Simulation summary

Crystal & System & Theory & Remark & E$_{TS}$ relative to the gas-phase reactant [eV] \\
\hline
reaction Ru(C6H6)(chd)* → Ru(cyclo[CH2CHCHCHCHCH])(C6H6)* + H* on Ru(0001) precovered with 3.8 NH per nm² & 1.59 nm² cell, chd: 1,3-cyclohexadiene & optB88-vdW//rev-vdW-DF2 & the same calculation in rev-vdW-DF2 missed its lab check on clean surfaces' barriers; any barrier to entering the layer is left out & -0.02 \\
the reaction MoOCl4* → MoCl4* + O* on Mo(110) precovered with 23.2 B per nm² & 1.12 nm² cell & optB88-vdW//rev-vdW-DF2 & the same calculation in rev-vdW-DF2 missed its lab check on clean surfaces' barriers; an earlier saddle may be higher & -1.14 \\